Simulation summary

compound  space group  case  theory  mean density of states in a window of roughly ±0.2 eV centred on EF [states/eV per atom]  largest atomic spin magnetic moment [Bohr magnetons]
Fe3CoMn2  P4/mmm  at 10 GPa  LDA  1.502  0.000